Computed values

Formula & Functional & Remark & Electronic permittivity of the film along the normal \\
\hline
R$\bar{3}$c Ga$_2$O$_3$ (0001) on monolayer MoSe$_2$ & r2SCAN+rVV10 & this method missed its lab check & 3.94 \\
P6$_3$/mmc BN (0001) on P4/mmm TiAl (101) & r2SCAN+rVV10 & this method missed its lab check & 2.74 \\